compound  symmetry  case  theory  remark  ²⁹Si isotropic hyperfine coupling constant [MHz]  b(²⁹Si) (A∥ = a + 2b) [MHz]
4H-carborundum  P6₃mc, #186  complex of H in an interstitial position and a substitutional vanadium impurity at the Si site, 4H polytype, charge -1, spin 1/2, on the hexagonal site of Si, about Cs symmetry, nucleus: Si with 4 C at 1.84 to 1.89 Å, 3.13 Å from the atom with the most spin, mean of 2 alike  HSE06  a mean over unlike nuclei or directions; the isotropic part lacks core polarization  -18.9  -1.29
elemental silicon-I  -  Te–Ge complex (Te(Si)–Ge(Si)), charge +1, spin 1/2, about C3v symmetry, nucleus: Si with 4 Si at 2.35 to 2.36 Å, 3.61 Å from the atom with the most spin, mean of 3 alike  HSE06  probably depends on the cell's size; sensitive to the k-mesh; the isotropic part lacks core polarization  -5.48  0.27